{"formula": "a-SiO2 with a surface OH coverage of 4.1 per nm²", "case": "reaction [CHO2]* + Ru(tmm)(CO)3 → [CHO2]Ru(tmm)(CO)2* + CO (Ru(tmm)(CO)3 = tricarbonyl(trimethylenemethane)ruthenium) at a full inhibitor layer of HCOOH (bound by HCOOH + OH* → CHO2* + H2O; 4.1 per nm²), 1.45 nm² cell, gas at 10 Pa", "xc": "transition-state theory on HSE06-D3(BJ)//r2SCAN+rVV10", "remark": "not checked against measurements; an unconfirmed saddle; one patch of a glass that a learned potential made; the separated products may be too high; the slab has a lower form; with estimated vibrations", "log10 of the site-normalized net reaction rate in s⁻¹ at 150 °C, with competing channels neglected": -19.3, "log10 of the site-normalized net reaction rate in s⁻¹ at 250 °C, with competing channels neglected": -15.9, "log10 of the site-normalized net reaction rate in s⁻¹ at 350 °C, with competing channels neglected": -13.6}
{"formula": "OH-terminated a-MoO3 (4.1 OH/nm²) as a model for molybdenum native oxide", "case": "reaction Hf(OiPr)4 → Hf(OiPr)3* + OiPr* (Hf(OiPr)4 = tetraisopropoxohafnium), 1.46 nm² cell, gas at 10 Pa", "xc": "transition-state theory on r2SCAN+rVV10", "remark": "this method missed its lab check on sticking probabilities; crowded by its periodic images; from a constrained structure, not a true saddle; includes a rearrangement of the surface; one patch of a glass that a learned potential made; the product can fall back, so it assumes a further step that takes 1 s; with estimated vibrations", "log10 of the site-normalized net reaction rate in s⁻¹ at 150 °C, with competing channels neglected": 1.1, "log10 of the site-normalized net reaction rate in s⁻¹ at 250 °C, with competing channels neglected": 0.7, "log10 of the site-normalized net reaction rate in s⁻¹ at 350 °C, with competing channels neglected": -1.7, "log10 of the site-normalized net reaction rate in s⁻¹ at 450 °C, with competing channels neglected": -3.9}
{"formula": "bare cobalt(0001)", "case": "reaction HfCp(NMe2)3 → Hf(NMe2)3* + C5H5* (HfCp(NMe2)3 = (cyclopentadienyl)tris(dimethylamido)hafnium), 0.84 nm² cell, gas at 10 Pa", "xc": "transition-state theory on optB88-vdW//r2SCAN+rVV10", "remark": "r2SCAN+rVV10 missed its lab check on sticking probabilities; crowded by its periodic images; from a constrained structure, not a true saddle; with estimated vibrations", "log10 of the site-normalized net reaction rate in s⁻¹ at 150 °C, with competing channels neglected": 4.1, "log10 of the site-normalized net reaction rate in s⁻¹ at 250 °C, with competing channels neglected": 4.1, "log10 of the site-normalized net reaction rate in s⁻¹ at 350 °C, with competing channels neglected": 4.0, "log10 of the site-normalized net reaction rate in s⁻¹ at 450 °C, with competing channels neglected": 3.1}
{"formula": "bare molybdenum(110)", "case": "reaction AlEt3 → AlEt2* + Et* (AlEt3 = triethylaluminium), 1.12 nm² cell, gas at 10 Pa", "xc": "transition-state theory on r2SCAN+rVV10", "remark": "this method missed its lab check on sticking probabilities", "log10 of the site-normalized net reaction rate in s⁻¹ at 150 °C, with competing channels neglected": 4.4, "log10 of the site-normalized net reaction rate in s⁻¹ at 250 °C, with competing channels neglected": 4.3, "log10 of the site-normalized net reaction rate in s⁻¹ at 350 °C, with competing channels neglected": 4.1, "log10 of the site-normalized net reaction rate in s⁻¹ at 450 °C, with competing channels neglected": 3.8}
{"formula": "a-HfO2 with a surface OH coverage of 6.7 per nm²", "case": "reaction OH* + AcOH → OAc* + H2O (AcOH = acetic acid), 1.19 nm² cell, gas at 10 Pa", "xc": "transition-state theory on r2SCAN+rVV10", "remark": "this method missed its lab check on sticking probabilities; one patch of a glass that a learned potential made; with estimated vibrations", "log10 of the site-normalized net reaction rate in s⁻¹ at 150 °C, with competing channels neglected": 4.5, "log10 of the site-normalized net reaction rate in s⁻¹ at 250 °C, with competing channels neglected": 4.5, "log10 of the site-normalized net reaction rate in s⁻¹ at 350 °C, with competing channels neglected": 4.4, "log10 of the site-normalized net reaction rate in s⁻¹ at 450 °C, with competing channels neglected": 4.4}
{"formula": "clean TiN (100) facet", "case": "reaction HfCp(NMe2)3 → C11H22HfN3* + H* (by C-H scission, with the H going to the surface's N; HfCp(NMe2)3 = (cyclopentadienyl)tris(dimethylamido)hafnium), 1.16 nm² cell, gas at 10 Pa", "xc": "transition-state theory on r2SCAN+rVV10", "remark": "this method missed its lab check on sticking probabilities; crowded by its periodic images; the product can fall back, so it assumes a further step that takes 1 s; with estimated vibrations", "log10 of the site-normalized net reaction rate in s⁻¹ at 150 °C, with competing channels neglected": -11.7, "log10 of the site-normalized net reaction rate in s⁻¹ at 250 °C, with competing channels neglected": -9.8, "log10 of the site-normalized net reaction rate in s⁻¹ at 350 °C, with competing channels neglected": -11.0, "log10 of the site-normalized net reaction rate in s⁻¹ at 450 °C, with competing channels neglected": -12.2}
{"formula": "bare platinum(111)", "case": "reaction MoCl5 → MoCl4* + Cl* at a full inhibitor layer of 3-hexyne (bound by hexyne → C6H9* + ½ H2; 3.0 per nm²), 1.67 nm² cell, gas at 10 Pa", "xc": "transition-state theory on rev-vdW-DF2//r2SCAN+rVV10", "remark": "not checked against measurements; a surface atom is drawn up, over an unknown barrier; an unconfirmed saddle; each molecule is taken to wait as the bound ion; the adsorbed precursor is ionized, so this holds only at about one per cell; the product can fall back, so it assumes a further step that takes 1 s; with estimated vibrations", "log10 of the site-normalized net reaction rate in s⁻¹ at 250 °C, with competing channels neglected": -20.4, "log10 of the site-normalized net reaction rate in s⁻¹ at 400 °C, with competing channels neglected": -18.8, "log10 of the site-normalized net reaction rate in s⁻¹ at 550 °C, with competing channels neglected": -17.9}
{"formula": "bare ruthenium(0001)", "case": "reaction MoCl5 → MoCl4* + Cl* at a full inhibitor layer of aniline (bound by aniline → C6H6N* + ½ H2; 1.9 per nm²), 1.57 nm² cell, gas at 10 Pa", "xc": "transition-state theory on r2SCAN+rVV10", "remark": "not checked against measurements; an unconfirmed saddle; other bonds change too; the inhibitors move aside, over an unknown barrier; with estimated vibrations", "log10 of the site-normalized net reaction rate in s⁻¹ at 250 °C, with competing channels neglected": 4.1, "log10 of the site-normalized net reaction rate in s⁻¹ at 400 °C, with competing channels neglected": 4.1, "log10 of the site-normalized net reaction rate in s⁻¹ at 550 °C, with competing channels neglected": 4.0}
{"formula": "amorphous Ta2O5 with 4.7 OH per nm²", "case": "reaction C4H12NSi* + H2O → C4H13NOSi + H* at a full inhibitor layer of bis(dimethylamino)dimethylsilane (bound by SiMe2(NMe2)2 + H* → SiC4H12N* + C2H7N; 3.1 per nm²), 1.27 nm² cell, gas at 10 Pa", "xc": "transition-state theory on rev-vdW-DF2//r2SCAN+rVV10", "remark": "r2SCAN+rVV10 missed its lab check on layers' densities and losses; a higher saddle may lie on the way; one patch of a glass that a learned potential made; the loss may only thin the layer; the slab has a lower form; with estimated vibrations", "log10 of the site-normalized net reaction rate in s⁻¹ at 150 °C, with competing channels neglected": -12.1, "log10 of the site-normalized net reaction rate in s⁻¹ at 250 °C, with competing channels neglected": -9.8, "log10 of the site-normalized net reaction rate in s⁻¹ at 350 °C, with competing channels neglected": -8.2, "log10 of the site-normalized net reaction rate in s⁻¹ at 450 °C, with competing channels neglected": -7.1}
{"formula": "bare W(110)", "case": "reaction [C2H3O2]* + Ta(NMe2)5 → NMe2* + [C2H3O2]Ta(NMe2)4* (Ta(NMe2)5 = pentakis(dimethylamido)tantalum) at a full inhibitor layer of acetic acid (bound by AcOH → C2H3O2* + ½ H2; 7.4 per nm²), less one molecule per cell,, 1.48 nm² cell, gas at 10 Pa", "xc": "transition-state theory on r2SCAN+rVV10", "remark": "not checked against measurements; from a constrained structure, not a true saddle; the final products' energy is unknown; with estimated vibrations", "log10 of the site-normalized net reaction rate in s⁻¹ at 150 °C, with competing channels neglected": -96.0, "log10 of the site-normalized net reaction rate in s⁻¹ at 250 °C, with competing channels neglected": -78.9, "log10 of the site-normalized net reaction rate in s⁻¹ at 350 °C, with competing channels neglected": -67.2}
{"formula": "amorphous Si3N4 with 4.3 NH2 and 4.3 NH per nm²", "case": "reaction N-H* + MoCl5 → N-MoCl4* + HCl at a full inhibitor layer of dichlorodimethylsilane (bound by SiMe2Cl2 + H* → SiC2H6Cl* + HCl; 2.6 per nm²), less one molecule per cell,, 1.16 nm² cell, gas at 10 Pa", "xc": "transition-state theory on optB88-vdW//r2SCAN+rVV10", "remark": "not checked against measurements; its edge-sharing tetrahedra may be unusually reactive; one patch of a glass that a learned potential made; the slab has a lower form; with estimated vibrations", "log10 of the site-normalized net reaction rate in s⁻¹ at 250 °C, with competing channels neglected": -0.3, "log10 of the site-normalized net reaction rate in s⁻¹ at 400 °C, with competing channels neglected": -0.7, "log10 of the site-normalized net reaction rate in s⁻¹ at 550 °C, with competing channels neglected": -0.9}
{"formula": "Cu2O(100) with 5.6 bridging OH per nm² (a model of copper's native oxide)", "case": "reaction WCl5 → WCl4* + Cl* (with one of the surface's O pulled off it and onto the W, so that the unit has no bond to the surface), 1.43 nm² cell, gas at 10 Pa", "xc": "transition-state theory on optB88-vdW//r2SCAN+rVV10", "remark": "r2SCAN+rVV10 missed its lab check on sticking probabilities; a lower path may exist; a lower, reacted state exists; an electron probably moves on adsorption; includes a rearrangement of the surface; other bonds change too; the product can fall back, so it assumes a further step that takes 1 s", "log10 of the site-normalized net reaction rate in s⁻¹ at 150 °C, with competing channels neglected": 4.0, "log10 of the site-normalized net reaction rate in s⁻¹ at 250 °C, with competing channels neglected": 3.7, "log10 of the site-normalized net reaction rate in s⁻¹ at 350 °C, with competing channels neglected": 3.0, "log10 of the site-normalized net reaction rate in s⁻¹ at 450 °C, with competing channels neglected": 1.0}
{"formula": "hydroxylated ZrO2(-111) in the monoclinic phase, with 4.5 bridging OH/nm²", "case": "reaction O-H* + Ru(tmm)(CO)3 → O-Ru(CO)3(tmm·H)* (Ru(tmm)(CO)3 = tricarbonyl(trimethylenemethane)ruthenium) at a full inhibitor layer of 3-hexyne (bound by hexyne + H* → C6H11*; 3.0 per nm²), 1.33 nm² cell, gas at 10 Pa", "xc": "transition-state theory on r2SCAN+rVV10", "remark": "not checked against measurements; a higher saddle may lie on the way; the product can fall back, so it assumes a further step that takes 1 s; with estimated vibrations", "log10 of the site-normalized net reaction rate in s⁻¹ at 150 °C, with competing channels neglected": -41.7, "log10 of the site-normalized net reaction rate in s⁻¹ at 250 °C, with competing channels neglected": -36.3, "log10 of the site-normalized net reaction rate in s⁻¹ at 350 °C, with competing channels neglected": -32.7}
{"formula": "amorphous TiO2 with 4.1 OH per nm²", "case": "reaction O-H* + Ru(cymene)(chd) → O-Ru(chd)(cymene·H)* (Ru(cymene)(chd) = (1,3-cyclohexadiene)(p-cymene)ruthenium), 1.46 nm² cell, gas at 10 Pa", "xc": "transition-state theory on rev-vdW-DF2//r2SCAN+rVV10", "remark": "this method missed its lab check on sticking probabilities; a lower path may exist; one patch of a glass that a learned potential made; the product can fall back, so it assumes a further step that takes 1 s; with estimated vibrations", "log10 of the site-normalized net reaction rate in s⁻¹ at 150 °C, with competing channels neglected": -8.7, "log10 of the site-normalized net reaction rate in s⁻¹ at 250 °C, with competing channels neglected": -10.2, "log10 of the site-normalized net reaction rate in s⁻¹ at 350 °C, with competing channels neglected": -11.1, "log10 of the site-normalized net reaction rate in s⁻¹ at 450 °C, with competing channels neglected": -11.8}
{"formula": "bare copper(111)", "case": "reaction [C6H4N3]* + HfCp(NMe2)3 → NMe2* + [C6H4N3]Hf(C5H5)(NMe2)2* (HfCp(NMe2)3 = (cyclopentadienyl)tris(dimethylamido)hafnium) at a full inhibitor layer of benzotriazole (bound by benzotriazole → C6H4N3* + ½ H2; 4.7 per nm²), 1.48 nm² cell, gas at 10 Pa", "xc": "transition-state theory on r2SCAN+rVV10", "remark": "not checked against measurements; a structure isn't fully relaxed; a surface atom is drawn up, over an unknown barrier; from a constrained structure, not a true saddle; the final products' energy is unknown; with estimated vibrations", "log10 of the site-normalized net reaction rate in s⁻¹ at 150 °C, with competing channels neglected": -79.1, "log10 of the site-normalized net reaction rate in s⁻¹ at 250 °C, with competing channels neglected": -65.0, "log10 of the site-normalized net reaction rate in s⁻¹ at 350 °C, with competing channels neglected": -55.5}
{"formula": "native oxide of Co metal (wurtzite CoO(0001) model, 5.7 bridging OH groups per nm²)", "case": "reaction aniline → NHPh* + H* (by N-H scission), 1.40 nm² cell, gas at 10 Pa", "xc": "transition-state theory on HSE06-D3(BJ)//r2SCAN+rVV10", "remark": "r2SCAN+rVV10 missed its lab check on sticking probabilities; a lower path may exist; includes a rearrangement of the surface; the product can fall back, so it assumes a further step that takes 1 s; with estimated vibrations", "log10 of the site-normalized net reaction rate in s⁻¹ at 150 °C, with competing channels neglected": -6.2, "log10 of the site-normalized net reaction rate in s⁻¹ at 250 °C, with competing channels neglected": -5.5, "log10 of the site-normalized net reaction rate in s⁻¹ at 350 °C, with competing channels neglected": -6.7, "log10 of the site-normalized net reaction rate in s⁻¹ at 450 °C, with competing channels neglected": -7.7}
{"formula": "a-Al2O3 with a surface OH coverage of 7.2 per nm²", "case": "reaction O-H* + Hf(MeCp)2Me2 → O-Hf(MeCp)Me2* + MeCpH (Hf(MeCp)2Me2 = dimethylbis(methylcyclopentadienyl)hafnium), 2.22 nm² cell, gas at 10 Pa", "xc": "transition-state theory on rev-vdW-DF2//r2SCAN+rVV10", "remark": "this method missed its lab check on sticking probabilities; includes a surface proton's move; one patch of a glass that a learned potential made; the slab has a lower form; with estimated vibrations", "log10 of the site-normalized net reaction rate in s⁻¹ at 150 °C, with competing channels neglected": -3.2, "log10 of the site-normalized net reaction rate in s⁻¹ at 250 °C, with competing channels neglected": -3.2, "log10 of the site-normalized net reaction rate in s⁻¹ at 350 °C, with competing channels neglected": -3.2, "log10 of the site-normalized net reaction rate in s⁻¹ at 450 °C, with competing channels neglected": -3.1}
{"formula": "a-WO3 with 4.1 OH/nm² (W native oxide model)", "case": "reaction butanal → butanal* (bound by its C and its O), 1.46 nm² cell, gas at 10 Pa", "xc": "transition-state theory on rev-vdW-DF2//r2SCAN+rVV10", "remark": "this method missed its lab check on sticking probabilities; a higher saddle may lie on the way; an unconfirmed saddle; from a constrained structure, not a true saddle; one patch of a glass that a learned potential made; the product can fall back, so it assumes a further step that takes 1 s; with estimated vibrations", "log10 of the site-normalized net reaction rate in s⁻¹ at 150 °C, with competing channels neglected": -10.0, "log10 of the site-normalized net reaction rate in s⁻¹ at 250 °C, with competing channels neglected": -10.9, "log10 of the site-normalized net reaction rate in s⁻¹ at 350 °C, with competing channels neglected": -11.5, "log10 of the site-normalized net reaction rate in s⁻¹ at 450 °C, with competing channels neglected": -12.0}
{"formula": "p(2×2) asymmetric-dimer structure of clean Si0.5Ge0.5(100)", "case": "reaction B2H6 → B2H5* + H*, 1.22 nm² cell, gas at 10 Pa", "xc": "transition-state theory on HSE06-D3(BJ)//r2SCAN+rVV10", "remark": "r2SCAN+rVV10 missed its lab check on sticking probabilities; a by-product's leaving isn't counted; a lower path may exist; one random arrangement of the alloy; other bonds change too; the product can fall back, so it assumes a further step that takes 1 s", "log10 of the site-normalized net reaction rate in s⁻¹ at 150 °C, with competing channels neglected": 4.1, "log10 of the site-normalized net reaction rate in s⁻¹ at 250 °C, with competing channels neglected": 1.8, "log10 of the site-normalized net reaction rate in s⁻¹ at 350 °C, with competing channels neglected": -0.3, "log10 of the site-normalized net reaction rate in s⁻¹ at 450 °C, with competing channels neglected": -1.8}
{"formula": "Si(100) (2×1) reconstructed surface with every dimer atom capped by one H", "case": "reaction RuCp2 → Ru(C5H5)* + C5H5* (with further changes of bonds, opening one of the surface's Si-Si bonds; RuCp2 = bis(cyclopentadienyl)ruthenium), 1.18 nm² cell, gas at 10 Pa", "xc": "transition-state theory on r2SCAN+rVV10", "remark": "this method missed its lab check on sticking probabilities; a higher saddle may lie on the way; other bonds change too; the product can fall back, so it assumes a further step that takes 1 s; the saddle covers only part of the step; with estimated vibrations", "log10 of the site-normalized net reaction rate in s⁻¹ at 150 °C, with competing channels neglected": -32.5, "log10 of the site-normalized net reaction rate in s⁻¹ at 250 °C, with competing channels neglected": -28.7, "log10 of the site-normalized net reaction rate in s⁻¹ at 350 °C, with competing channels neglected": -26.1, "log10 of the site-normalized net reaction rate in s⁻¹ at 450 °C, with competing channels neglected": -24.2}